First-principles data

At the r2SCAN+rVV10 level, a (100)-oriented OF2 surface (#44) shows an E_vac − E_VBM of 8.08 eV.
At the r2SCAN+rVV10 level, a (0001)-oriented GeSbSe3 surface (#148) shows an E_vac − E_VBM of 5.36 eV.
At the r2SCAN level, a (0001)-oriented ThCu2P2 surface (#164) shows an E_vac − E_VBM of 4.52 eV.
According to r2SCAN, a (100)-oriented PtGaIrSiS2 surface (#4) has an E_vac − E_VBM of 5.59 eV.